DFT results

According to r2SCAN+U, Sr$_3$Mn$_2$FeO$_9$ in P$\bar{3}$m1, no. 164 has a per cent change in a-axis length for a unit-cell volume change of 1 per cent of 0.33 and a relative change in cell parameter c (%) for a relative volume change of 1% of 0.34.

According to r²SCAN, Ti$_2$RuPdSb$_2$ in I$\bar{4}$2d, no. 122 has an average longitudinal optical (LO) phonon energy of 33 meV.